Calculated properties

Q: What does r²SCAN give for substitutional B on the Si site at the Si-core 90° Shockley partial in SiC (space group F-43m) (Burgers vector 1/6⟨112⟩, line along ⟨110⟩, glide plane (111), core structure: glide set, with the double-period reconstruction, one defect per 12.3 Å of line)?
A: The nearest-neighbor distance of B in bulk, q = -1 is 1.77 angstrom and the Löwdin atomic charge on B in the bulk (q = -1) is 0.10 e.